Simulation summary

SiC (P3m1), B substituting for C (site 1 of 5), 1 in 20 by SevenNet-l3i5 (machine-learned potential) → ΔE_sub 1.71 eV
fcc aluminum, Sn_Al, 1-in-27 replacement by r2SCAN+SOC (remark: doubtful) → ΔE_sub 1.26 eV
MgZn3S3Te (P3m1, no. 156), Sb_Te, 1-in-4 replacement by GGA-PBEsol → ΔE_sub 1.10 eV
ordered Ga0.25Al0.75N (P-43m, no. 215), C_N, 1-in-16 replacement by PBEsol+D3(BJ) (remark: doubtful: it includes the strain energy of another functional's geometry) → ΔE_sub 4.94 eV
ordered Si1.5Ge0.5C (P2_1, no. 4), B_C (site 1 of 2), 1-in-8 replacement by PET-OMat-S (machine-learned potential) → ΔE_sub 0.26 eV
HfTaNb2N4 (P3m1, no. 156), S_N (next to 3 Hf and 3 Nb), 1-in-16 replacement by GGA-PBEsol → ΔE_sub 3.47 eV
PbCdSe2 (R-3m), In substituting for Pb, 1 in 7 by PET-OMAD-S (machine-learned potential) → ΔE_sub 0.21 eV
LaYO3 (lanthanum yttrium oxide) (P3m1, no. 156), Zr_Y, 1-in-6 replacement by PET-OMat-S (machine-learned potential) → ΔE_sub 1.39 eV